Compound & Space group & Case & Functional & Remark & Result \\
\hline
tetragonal Cd$_4$SSe$_2$Te & I$\bar{4}$, No. 82 & - & DFT (r2SCAN) & doubtful & average high-frequency dielectric constant 6.613; polarization-averaged long-wavelength refractive index 2.571 \\
Mn2PtGe & P4/mmm & -2.4% uniaxial strain along [100] & DFT (PBEsol) & - & N(E) within ~0.2 eV of E$_F$ 0.736 states/eV per atom; mean Fermi speed 2.723 10⁵ m/s; spin polarization near the Fermi level -8.09 %; maximum site-projected spin moment 2.570 μB; E$_{strained}$ − E$_{unstrained}$ 3.321 meV atom⁻¹; tension-positive uniaxial stress -3.423 GPa \\
monoclinic iron nickel boride Fe$_2$NiB$_2$ & P2/m, No. 10 & - & PBEsol+DMFT & - & largest persistent d-electron local moment in the paramagnet 0.989 μB; maximum short-time (τ = 0) d-shell moment 1.963 μB; quasiparticle mass enhancement factor m*/m$_b$ 2.500 \\
Ba3Y4O9 & R-3 & - & DFT-LDA & doubtful: it includes the strain energy of another functional's geometry & formation energy per atom -3.53 eV/atom \\
Bi4Sb2S3 & P-3m1 & +1.5% biaxial strain in the (0001) plane & HSE06+D3 & - & (0001) out-of-plane strain -1.529 % \\
2H-SiGe & - & - & DFT-LDA & doubtful: it includes the strain energy of another functional's geometry & enthalpy of mixing ΔH$_{mix}$ with respect to pure P63/mmc silicon and P63/mmc germanium 20.06 meV atom⁻¹ \\
orthorhombic Pb$_3$Ge$_2$Se$_2$Te$_3$ & Imm2, No. 44 & - & DFT (r2SCAN) & without LO-TO splitting & highest Γ-point phonon frequency 170 cm⁻¹ \\
Ba3HfTiSnO9 & P3m1 & - & mBJ & - & theoretical energy gap 3.84 eV \\